Calculations on an O atom (neighbours Ga at 1.82 Å (which has 4 O), In at 2.10 Å (5 O), In at 2.17 Å (6 O)) in non-crystalline In–Ga–Zn oxide with [In]:[Ga]:[Zn] = 2:1:1 (defect-free quenched configuration #5, spectral broadening 1 eV, measured ZnO peak used as the energy calibration standard) with r2SCAN with half a core hole (remark: such values missed their lab check; a learned potential made the glass) yield a X-ray absorption onset E_onset at the O K edge (0.25 Mb criterion) of 532.06 eV, a normalized first moment of the O K-edge XAS spectrum over 528–548 eV of 538.50 eV, an O K-edge XANES peak energy (peak 1 of 2) of 534.4 eV and an O K-edge photoabsorption peak location (no. 2 of 2) of 539.4 eV. Calculations on vacant O site near the boundary between non-crystalline ZrO₂ and non-crystalline Al₂O₃ (3-coordinated site (all Al) in a-Al₂O₃, 5.2 Å away from interface 1, E_F at the top of the a-ZrO₂ valence band, μ set by molecular O₂) with hybrid DFT (HSE06) (remark: one site in one model; not checked against measurements) yield a formation energy, charge state +1 of 4.26 eV and a formation energy, charge state 0 of 6.63 eV. Calculations on the reaction Zr(C2H5)Cl3* → Zr(C2H4)Cl3* + H* on Al-terminated D023-ZrAl3(110) with rev-vdW-DF2 (remark: this method puts whole depositions too far uphill) yield a Δ_rE for separately adsorbed species of -0.02 eV. With optB88-vdW//rev-vdW-DF2, we obtain for the reaction Ir(hfac)(CO)2* + H* → Ir(CO)2* + Hhfac* on Ir(100) (Hhfac: hexafluoroacetylacetone (enol), hfac: hexafluoroacetylacetonate) (remark: this method puts whole depositions too far uphill) a Δ_rE for separately adsorbed species of -0.53 eV. Calculations on an H atom (of a hydroxyl; nearest O at 0.996 and 1.71 Å; its O has Ga at 1.85 Å (which has 4 O), Ga at 1.90 Å (4 O)) at interstitial H (charge -1; as a hydroxyl; nearest metals Ga at 2.4 Å, Ga at 2.4 Å, Ga at 2.6 Å, Ga at 2.9 Å and Ga at 3.0 Å) in amorphous Ga-Zn oxide (Ga:Zn = 2:1) with LAK on r2SCAN geometries (remark: such values missed their lab check, which had only other elements; a learned potential made the glass; metals trap two of the electrons; includes a lasting rearrangement of the glass) yield an electric quadrupole coupling constant C_Q of the ²H nucleus of 0.198 MHz and a η_Q of 0.12. Calculations on an O atom (neighbours Ga at 1.84 Å (which has 4 O), Ga at 1.92 Å (5 O), Zn at 1.97 Å (4 O)) in amorphous Ga-Zn oxide (Ga:Zn = 1:1) (defect-free, quenched sample 6, 1 eV broadening, energy scale calibrated to ZnO's measured peak) with r2SCAN with a full core hole (remark: such values missed their lab check; a learned potential made the glass) yield a X-ray absorption onset E_onset at the O K edge (0.25 Mb criterion) of 532.46 eV, a normalized first moment of the O K-edge XAS spectrum over 528–548 eV of 538.77 eV, an O K-edge XANES peak energy (peak 1 of 3) of 534.8 eV, an O K-edge photoabsorption peak location (no. 2 of 3) of 537.9 eV and an O K-edge XAS peak energy E_peak (3rd of 3) of 543.9 eV. Calculations on oxygen-vacancy-assisted migration of oxygen-site chlorine in wurtzite beryllia (P6₃mc) (path: the lowest for long-range travel within one plane, charge +3) with DFT (PBEsol) (remark: the pair may not be bound; a rival form or path lies close; not checked against measurements) yield a minimum eigenvalue of ΔP_ij = P_ij(saddle) − ⟨P_ij(ground state)⟩, averaged over orientations, P being the elastic dipole tensor (positive for expansion) of -2.0 eV, an intermediate principal value of the saddle-point elastic dipole tensor relative to the orientation-averaged ground state (positive = expansive) of 0.2 eV and a largest principal value of the saddle-point elastic dipole tensor relative to the orientationally averaged ground-state dipole tensor (positive for lattice expansion) of 11.3 eV. Calculations on an In atom (with a share of the trapped electrons; neighbours O at 2.13, 2.15, 2.31 and 2.49 Å; nearest metal Zn at 2.71 Å; 1.71 Å from the defect) at an O vacancy with one H 3.9 Å away (charge -1; as H on metal; the missing O was bonded to 1 In and 3 Zn; the metals nearest to the vacant site are In at 1.7 Å, Zn at 1.8 Å, In at 2.4 Å, In at 2.5 Å and Zn at 3.2 Å) in amorphous In-Zn oxide (In:Zn = 1:2) with LAK ΔSCF on r2SCAN geometries (remark: not checked against measurements; a learned potential made the glass; it may ionize in a larger cell; metals trap two of the electrons, and in HSE06 such forms are almost never as stable as charge +1; includes a lasting rearrangement of the glass; without the cell's charged background, about 0.2 eV higher per unit of positive charge) yield a XPS chemical shift ΔE_b of the In 3d level relative to its mean in the defect-free film of -0.13 eV. With hybrid DFT (HSE06), we obtain for the strontium–fluorine complex (Sr_Hf–F_O) in monoclinic hafnia (charge 0, spin 1/2, on the O site with 3 Hf at a mean 2.08 Å, about C1 symmetry, nucleus: Hf with 7 O at 1.97 to 2.32 Å, 2.1 Å from the atom with the most spin) (remark: this charge is never the stable one; the isotropic part lacks core polarization) a ¹⁷⁷Hf principal hyperfine coupling constant (smallest in magnitude) of -21.3 MHz, an intermediate-magnitude principal value of the ¹⁷⁷Hf hyperfine tensor of -23.4 MHz and a ¹⁷⁷Hf HFC principal value A_ii (greatest in magnitude) of -25.6 MHz. With ωB97X-D3(BJ), we obtain for gaseous Mo(C2Me2)(CO)5⁺ (doublet, cation of: (2-butyne)pentacarbonylmolybdenum) a zero-point energy E_ZP of 3.484 eV. With DFT (r2SCAN), we obtain for zinc replacing niobium (Zn_Nb) in niobium mononitride (P6̄m2) a Bader charge on Zn of 0.89 e, a μ(Zn) of 0.14 μB, an Ω_rel of -1.0 Å³, a shortest Zn-N interatomic distance of 2.31 Å and a shortest Zn-Nb interatomic distance of 2.83 Å. With ωB97M-V//ωB97X-D3(BJ), we obtain for the gas-phase abstraction Zn(CH3)2 + NH2 → Zn(CH2)(CH3) + NH3 an enthalpy change from reactants to products at 298 K of -27.8 kJ/mol, a Gibbs free energy of reaction at 100 °C and 1 bar of -29.9 kJ/mol, a Gibbs free energy of reaction at 200 °C and 1 bar of -30.5 kJ/mol, a Gibbs free energy of reaction at 300 °C and 1 bar of -31.1 kJ/mol and a Gibbs free energy of reaction at 400 °C and 1 bar of -31.7 kJ/mol.